Simulation summary

monoclinic ordered Ta<sub>3</sub>WSe<sub>0.5</sub>S<sub>0.5</sub>Te<sub>7</sub> [Pm, monoclinic] / r2SCAN+rVV10 / mass per unit volume 8.864 g/cm³ / average nearest-neighbor distance 2.726 angstrom / unit cell dimension c 27.86 angstrom / angle between the a and c axes of the conventional cell 94.55 deg / average bond length from Se to its 3 closest atoms 2.616 angstrom / average bond length from S to its 3 closest atoms 2.483 angstrom
triclinic V<sub>2</sub>WSiGe<sub>5</sub> [P1, triclinic] / DFT-r2SCAN / mass per unit volume 8.707 g/cm³ / average nearest-neighbor distance 2.547 angstrom / unit-cell parameter a 4.767 angstrom / unit-cell parameter b 4.771 angstrom / unit cell dimension c 6.547 angstrom / average bond length from Si to its 10 closest atoms 2.671 angstrom
rhombohedral TaW<sub>2</sub>B<sub>6</sub> [R-3m, rhombohedral] / DFT-r2SCAN / mass per unit volume 12.67 g/cm³ / average nearest-neighbor distance 1.947 angstrom / unit-cell parameter a 5.297 angstrom / unit cell dimension c 9.930 angstrom / average bond length from Ta to its 12 closest atoms 2.430 angstrom / average bond length from W to its 12 closest atoms 2.418 angstrom
monoclinic ordered Pt<sub>2</sub>Al<sub>2.5</sub>In<sub>0.5</sub> [Cm, monoclinic] / DFT-r2SCAN / mass per unit volume 10.28 g/cm³ / average nearest-neighbor distance 2.551 angstrom / unit-cell parameter a 12.90 angstrom / unit-cell parameter b 4.251 angstrom / unit cell dimension c 7.399 angstrom / angle between the a and c axes of the conventional cell 124.9 deg